Computed values

compound  symmetry  case  theory  result
B2 N4 Sr3  No. 65  Na replacing Sr (Na_{Sr})  the study of a defect (r2SCAN, against HSE06's band edges, with one trapped carrier's self-interaction removed)  formation energy of the defect with the Fermi level at mid-gap, under growth conditions that favour it 1.31 eV
Mg3 P2  No. 137  Li replacing Mg (Li_{Mg})  the study of a defect (r2SCAN, against HSE06's band edges, with one trapped carrier's self-interaction removed)  formation energy of the defect with the Fermi level at mid-gap, under growth conditions that favour it 0.88 eV
Cd1 Cs1 Sc1 Se3  No. 63  As replacing Se (As_{Se})  the study of a defect (r2SCAN, against HSE06's band edges, with one trapped carrier's self-interaction removed)  formation energy of the defect with the Fermi level at mid-gap, under growth conditions that favour it 0.65 eV
Ga1 La1 O4 Sr1  No. 63  H interstitial defect (H_{i})  the study of a defect (r2SCAN, against HSE06's band edges)  formation energy of the defect with the Fermi level at mid-gap, under growth conditions that favour it 0.63 eV
Si2AsPCl2  P21  S on Cl's site  the study of a defect (r2SCAN+rVV10, against HSE06's band edges, with one trapped carrier's self-interaction removed)  formation energy of the defect with the Fermi level at mid-gap, under growth conditions that favour it 1.32 eV
Au3 O6 Sc1  No. 166  Cr replacing Au (Cr_{Au})  the study of a defect (r2SCAN, against HSE06's band edges)  formation energy of the defect with the Fermi level at mid-gap, under growth conditions that favour it 2.76 eV
Cu2 Se3 Si1  No. 9  H interstitial defect (H_{i})  the study of a defect (r2SCAN+rVV10, against HSE06's band edges)  formation energy of the defect with the Fermi level at mid-gap, under growth conditions that favour it 1.33 eV; formation energy of H_i⁺ at the VBM 1.26 eV
LuAgS2  Pnma  P on S's site  the study of a defect (r2SCAN, against HSE06's band edges)  formation energy of the defect with the Fermi level at mid-gap, under growth conditions that favour it 1.31 eV
Ba1 O7 Si3  No. 14  H interstitial defect (H_{i})  the study of a defect (r2SCAN, against HSE06's band edges)  formation energy of the defect with the Fermi level at mid-gap, under growth conditions that favour it 0.75 eV
As2 S1 Te2  No. 166  Ge replacing As (Ge_{As})  the study of a defect (r2SCAN+rVV10, against HSE06's band edges)  formation energy of the defect with the Fermi level at mid-gap, under growth conditions that favour it 0.42 eV
Ag3BiCl6  R-3  Pb on Bi's site  the study of a defect (r2SCAN, against HSE06's band edges, with one trapped carrier's self-interaction removed)  formation energy of the defect with the Fermi level at mid-gap, under growth conditions that favour it 0.10 eV
CuZn2GaTe4  Pc  interstitial H  the study of a defect (r2SCAN, against HSE06's band edges)  formation energy of the defect with the Fermi level at mid-gap, under growth conditions that favour it 1.84 eV
ZnGa2HfN4  Pmn21  Mg on Ga's site  the study of a defect (r2SCAN, against HSE06's band edges, with one trapped carrier's self-interaction removed)  formation energy of the defect with the Fermi level at mid-gap, under growth conditions that favour it 1.25 eV
ordered CdGe0.5Si0.5P2  No. 82  Na replacing Cd (Na_{Cd})  the study of a defect (r2SCAN, against HSE06's band edges)  formation energy of the defect with the Fermi level at mid-gap, under growth conditions that favour it 0.86 eV
S1 Te2  No. 5  H interstitial defect (H_{i})  the study of a defect (r2SCAN+rVV10, against HSE06's band edges)  formation energy of the defect with the Fermi level at mid-gap, under growth conditions that favour it 1.25 eV
Al3 As1 P2  No. 36  Mg replacing Al (Mg_{Al})  the study of a defect (r2SCAN+rVV10, against HSE06's band edges, with one trapped carrier's self-interaction removed)  formation energy of the defect with the Fermi level at mid-gap, under growth conditions that favour it 0.45 eV
wadsleyite (Mg2SiO4)  Imma  interstitial Na  the study of a defect (r2SCAN, against HSE06's band edges, with one trapped carrier's self-interaction removed)  formation energy of the defect with the Fermi level at mid-gap, under growth conditions that favour it 3.37 eV; formation energy of interstitial Na at mid-gap, referenced to elemental Na 2.04 eV
Al1 C2 N1 Si2  No. 36  H interstitial defect (H_{i})  the study of a defect (r2SCAN+rVV10, against HSE06's band edges)  formation energy of the defect with the Fermi level at mid-gap, under growth conditions that favour it 2.42 eV
TaOBr3  P42/mnm  Zr on Ta's site  the study of a defect (r2SCAN+rVV10, against HSE06's band edges, with one trapped carrier's self-interaction removed)  formation energy of the defect with the Fermi level at mid-gap, under growth conditions that favour it 1.47 eV
Al1 N7 O2 Si5 Sr1  No. 1  Cl interstitial defect (Cl_{i})  the study of a defect (r2SCAN, against HSE06's band edges)  formation energy of the defect with the Fermi level at mid-gap, under growth conditions that favour it 2.75 eV; formation energy of interstitial Cl at mid-gap, referenced to elemental Cl -0.33 eV
GaAlO3  Pna21  interstitial F  the study of a defect (r2SCAN, against HSE06's band edges)  formation energy of the defect with the Fermi level at mid-gap, under growth conditions that favour it 4.42 eV; formation energy of interstitial F at mid-gap, referenced to elemental F 1.47 eV
Ir2 Mg1 S4  No. 227  H interstitial defect (H_{i})  the study of a defect (r2SCAN, against HSE06's band edges)  formation energy of the defect with the Fermi level at mid-gap, under growth conditions that favour it 2.05 eV; formation energy of H_i⁺ at the VBM 1.09 eV
Cu1 In5 Te8  No. 111  H interstitial defect (H_{i})  the study of a defect (r2SCAN+rVV10, against HSE06's band edges)  formation energy of the defect with the Fermi level at mid-gap, under growth conditions that favour it 1.31 eV
ε-MoO3  -  Co interstitial defect (Co_{i})  the study of a defect (r2SCAN+rVV10, against HSE06's band edges)  formation energy of the defect with the Fermi level at mid-gap, under growth conditions that favour it 0.84 eV; formation energy of interstitial Co at mid-gap, referenced to elemental Co -1.41 eV